* bare Rh(111), ordered monolayer of the amine C6H7N (R-NH2 → RNH2*, R = phenyl), 3.22 molecules per nm², 1 per cell: rev-vdW-DF2 average number of bonds to the surface 1 per molecule, N(molecule)–Rh(surface) bond length 2.17 Å
* pristine Ti(0001), ordered monolayer of the carboxylic acid C7H6O2 (R-COOH → RCOO* + ½ H2, R = phenyl), molecules packed at 3.85 per nm², 2 to a cell: rev-vdW-DF2 (remark: r2SCAN+rVV10's magnetism here may be an artefact; a carboxylate has bent over, and binds through its carbon too; without spin, though the layer may be magnetic) average number of bonds to the surface 9 per molecule, average length of the bonds between the molecule's oxygen and surface titanium 2.12 Å, average length of the bonds between the molecule's carbon and surface titanium 2.39 Å
* pristine Ir(111), ordered monolayer of the carboxylic acid C13H10O2 (R-COOH → RCOO* + ½ H2, R = biphenyl-4-yl), molecules packed at 4.49 per nm², 2 to a cell: rev-vdW-DF2 average number of bonds to the surface 2 per molecule, average length of the bonds between the molecule's oxygen and surface iridium 2.11 Å
* 4H-SiC(0001), with one OH on each top Si atom, ordered monolayer of the aminosilane C16H21NSi (O-H* + R-SiMe2(NMe2) → O-SiMe2R* + HNMe2, R = biphenyl-4-yl), 2.04 molecules per nm², 1 per cell: rev-vdW-DF2 (remark: on the hexagonally stacked one of this polytype's two terraces; the reference surface relaxed to a lower form) average number of bonds to the surface 1 per molecule, Si(molecule)–O(surface) bond length 1.67 Å
* bare Ni(111), ordered monolayer of the sulfonic acid C6H6O3S (R-SO3H → RSO3* + ½ H2, R = phenyl), 3.85 molecules per nm², 2 per cell: rev-vdW-DF2 average number of bonds to the surface 2.5 per molecule, average length of the bonds between the molecule's oxygen and surface nickel 2.03 Å